r²SCAN predicts that Hf1 N6 Sc8(21̄1̄3) in R3̄ has a workfunction of 3.00 eV. r²SCAN gives the (331) surface of fluorite-type PtGa2 in Fm-3m a workfunction of 4.58 eV. r²SCAN gives La1 Mn2 P2(001) in I4/mmm a workfunction of 2.36 eV. r²SCAN predicts that the (14-50) surface of Ag6BiF12 in R-3 has a workfunction of 6.47 eV. r²SCAN predicts that Ni7 Pd1 Sn8(010) in P1̄ (no spin) has a workfunction of 4.41 eV. r²SCAN gives perovskite CaRhO₃(001) a workfunction of 5.03 eV. r²SCAN gives orthorhombic Ni₃Sn₂(100) (no spin) a workfunction of 4.59 eV. r²SCAN gives Mg1 Ru4 Sc3(211) in Im3̄m a workfunction of 3.36 eV.